* trigonal Co9HfTa2 (space group No. 164), double counting: fixed, bands: r2scan, kelvin: 600: r2SCAN+DMFT at 600 K with a fixed double counting percentage of magnetic-ion-derived states at the poorer edge of the DMFT gap E_g, reported as 0 if E_g is zero or set by a wide band 0.00 %
* orthorhombic MnMo2O4 (space group No. 46), double counting: following, bands: pbesol, kelvin: 600: PBEsol+DMFT at 600 K percentage of magnetic-ion-derived states at the poorer edge of the DMFT gap E_g, reported as 0 if E_g is zero or set by a wide band 0.00 %
* hexagonal Fe6SbSn (space group No. 187), double counting: fixed, bands: r2scan, kelvin: 600: r2SCAN+DMFT at 600 K with a fixed double counting percentage of magnetic-ion-derived states at the poorer edge of the DMFT gap E_g, reported as 0 if E_g is zero or set by a wide band 0.00 %, average long-lived magnetic moment of the Fe atoms from DMFT 1.80 μB
* CuMgO2 (space group C2/m), double counting: following, bands: pbesol, kelvin: 600: PBEsol+DMFT at 600 K percentage of magnetic-ion-derived states at the poorer edge of the DMFT gap E_g, reported as 0 if E_g is zero or set by a wide band 40 %
* rhombohedral Mo7O24Sr9 (space group No. 148), double counting: fixed, bands: r2scan, kelvin: 600: r2SCAN+DMFT at 600 K with a fixed double counting percentage of magnetic-ion-derived states at the poorer edge of the DMFT gap E_g, reported as 0 if E_g is zero or set by a wide band 0.00 %
* VPdAs (space group P-62m), double counting: fixed, bands: r2scan, kelvin: 600: r2SCAN+DMFT at 600 K with a fixed double counting percentage of magnetic-ion-derived states at the poorer edge of the DMFT gap E_g, reported as 0 if E_g is zero or set by a wide band 0.00 %
* V3GaC (space group Cmcm): r2SCAN+DMFT at 600 K with a fixed double counting percentage of magnetic-ion-derived states at the poorer edge of the DMFT gap E_g, reported as 0 if E_g is zero or set by a wide band 0.00 %
* Cr3Ru4Zn (space group Im-3m), j: 0.55, double counting: fixed, bands: pbesol, kelvin: 600: PBEsol+DMFT at 600 K with J = 0.55 eV and a fixed double counting percentage of magnetic-ion-derived states at the poorer edge of the DMFT gap E_g, reported as 0 if E_g is zero or set by a wide band 0.00 %
* Fe5Co3Ni2 (space group R-3m), u: 6.2, double counting: fixed, bands: pbesol, kelvin: 600: PBEsol+DMFT at 600 K with U = 6.2 eV and a fixed double counting percentage of magnetic-ion-derived states at the poorer edge of the DMFT gap E_g, reported as 0 if E_g is zero or set by a wide band 0.00 %
* cubic CMn2Tc3 (space group No. 213), double counting: fixed, bands: r2scan, kelvin: 600: r2SCAN+DMFT at 600 K with a fixed double counting percentage of magnetic-ion-derived states at the poorer edge of the DMFT gap E_g, reported as 0 if E_g is zero or set by a wide band 0.00 %
* TiMn2 (space group R-3m), double counting: fixed, bands: pbesol, kelvin: 600: PBEsol+DMFT at 600 K with a fixed double counting percentage of magnetic-ion-derived states at the poorer edge of the DMFT gap E_g, reported as 0 if E_g is zero or set by a wide band 0.00 %, average long-lived magnetic moment of the Mn atoms from DMFT 0.90 μB
* tetragonal BaFe2Ge2 (space group No. 139), double counting: fixed, bands: r2scan, kelvin: 600: r2SCAN+DMFT at 600 K with a fixed double counting percentage of magnetic-ion-derived states at the poorer edge of the DMFT gap E_g, reported as 0 if E_g is zero or set by a wide band 0.00 %